DFT results

Task: estimate the PBE0-D3(BJ)//ωB97X-D3(BJ) result for Br atom elimination from MnOBr<sub>2</sub> upon gas-phase electron capture to leave the MnOBr⁻ anion (remark: not checked against measurements).
Answer: thermodynamic energy threshold E<sub>thr</sub> at 0 K -0.39 eV

Q: What does HSE06 give for an O vacancy with added 2 H near the interface of amorphous Al2O3 on amorphous InGaZnO4 (1.5 Å into the amorphous InGaZnO4 from interface 1) (remark: one site in one model; the glass itself may hold the carrier; the passivant doesn't stay bonded at the defect; includes a wider rearrangement of the stack; this method missed its lab check)?
A: The thermodynamic transition level ε(+4/+2) relative to the valence band maximum of amorphous InGaZnO<sub>4</sub> is 2.52 eV.

Task: estimate the TASK result for a Si dangling bond (backed by three Si, a model of the Pb1 centre) with added SH near the interface of Si<sub>4</sub>O<sub>5</sub>N<sub>2</sub> on (001)-oriented Si (1.1 Å on the silicon side of interface no. 2) (remark: one site in one model; shallow levels aren't counted; a lower structure may be missing).
Answer: stable defect charge state q from VBM to CBM of Si 0.00 e

Task: estimate the RPBE//r2SCAN+rVV10 result for the etch step (*O)SiF3 + CHF3(g) → *OCHF2 + SiF4(g) (CHF3 breaking the last Si-O back bond; once the site has reacted with 1 HF) on a-SiO<sub>2</sub> with a surface fluorine concentration of 4.1 at./nm² (Si center with bond distances of 1.56, 1.57 and 1.57 Å to F and 1.61 Å to O before reaction, 1.61 Å bond cleaved, 1.45 nm² simulation cell) (remark: not checked against measurements; one patch of a glass that a learned potential made; one site of one small amorphous model; the surface is metastable, as it has a lower form).
Answer: adsorption energy of the pre-reaction complex (negative if exothermic) 0.25 eV, net energy change from isolated reactants to isolated products -0.20 eV, ΔE on going from isolated reactants to isolated products at the preferred site among those tested -0.15 eV, reaction energy ΔE<sub>r</sub> (free reactants to adsorbed products, desorption excluded) 0.08 eV and energy required to desorb the volatile reaction product -0.29 eV